Simulation summary

- monoclinic GaCu2Ca2(100) slab (space group C2/c), 13.7 Å thick layer: r2SCAN+D3(BJ) work function 2.5 eV
- CeCoGeH, (100) film, about 10 Å thick, with Y for the outermost Ce: HSE06 hybrid DFT work function 3.7 eV
- rhombohedral PdPt2Si4 (space group R-3m), Au_Pt, on 1 of 8 sublattice sites: DFT-LDA density of states within about 0.4 eV of the Fermi level 0.318 states/eV per atom
- tetragonal PbBeMgGeP4 (space group I-4): PET-OMat-S (machine-learned potential) elastic Debye temperature 346.7 K
- monoclinic In4BNP4 (space group Cm): PET-MAD-S 1.6 (machine-learned potential) bulk modulus 81 GPa
- orthorhombic Al3PdCaSr2Ge2 (space group Amm2): r2SCAN meta-GGA bulk modulus 61 GPa
- orthorhombic Ti2CaO4 (space group Cmcm), vanadium-on-Ti substitution, on 1 of 12 sublattice sites: PBEsol+DMFT largest lasting moment of a d shell in the paramagnet 2.745 μB, largest instantaneous moment of a d shell 2.887 μB
- monoclinic Al8N4As3P (space group Cm): HSE03 calculated band gap 0.0 eV
- Co2AlSi, (110) film, about 8 Å thick (on the ordered crystal's own axes), with Zn for the outermost Al: DFT (PBEsol) work function 4.9 eV
- cubic ordered Cd0.25Hg0.75S (space group Pm-3m): HSE06 hybrid DFT calculated band gap 0.0 eV
- rhombohedral Nb3N2 (space group R-3c): TM (remark: doubtful: it includes the strain energy of another functional's geometry) formation energy -1.1 eV per atom
- orthorhombic PdPtLa2Mg4(010) slab (space group Amm2), 4.3 Å thick layer: HSE06 hybrid DFT calculated band gap 0.0 eV
- triclinic Pb3SnLi2Cl10 (space group P1): DFT (PBEsol) (remark: doubtful) hole mass (harmonic mean over directions) 1.522 m_e
- tetragonal ordered Ge0.5Si0.5O2(001) slab (space group P-421m), 11.2 Å thick layer: PBE0@PBE ionization potential 8.1 eV
- orthorhombic SnNi2As (space group Pmmn), In_Sn, on 1 of 8 sublattice sites: SevenNet-l3i5 (machine-learned potential) substitution energy 0.1 eV
- tetragonal MgRa2F6 (space group I4/mmm), V_F^0 (2-fold site), 45-atom host supercell, chemical potentials taken from the elemental phases: r2SCAN meta-GGA formation energy 7.0 eV
- tetragonal AlNiTi2 (space group P4/mmm), V_Ni^0, simulation box of 32 atoms: HSEsol density of states within about 0.4 eV of the Fermi level 0.761 states/eV per atom
- tetragonal Bi2CaSr4O2 (space group P4/mmm): SCAN mean electron effective mass 0.16 electron masses
- monoclinic Al3NiRh2Zr2Hf (space group Cm), V_Rh^0, 27-atom host supercell, chemical potentials taken from the elemental phases: r2SCAN meta-GGA formation energy 2.8 eV
- Nb3Ni (space group Pm-3n): HSE06 hybrid DFT volume 16 Å³ per atom
- rhombohedral Ni7Mo6(10-11) slab (space group R-3m), 8.0 Å thick layer: EAM (force field) surface energy 2.2 J/m²
- tetragonal Al3Ru2Mg (space group P4/mmm), Cu_Mg, on 1 of 9 sublattice sites: r2SCAN meta-GGA (remark: doubtful) density of states within about 0.4 eV of the Fermi level 0.264 states/eV per atom
- rutile RuO2(110) slab, 15.8 Å thick layer: WC work function 5.4 eV [experiment: RuO2 (tetragonal, P42/mnm): work function = 5.2 eV]
- L10 NiPt (space group P4/mmm), Cr substituting for Ni, 1 in 16: r2SCAN meta-GGA density of states within about 0.4 eV of the Fermi level 1.049 states/eV per atom, spin polarisation near the Fermi level -49.24 %, net spin moment of the cell 21.76 μB, largest spin moment on one atom 2.850 μB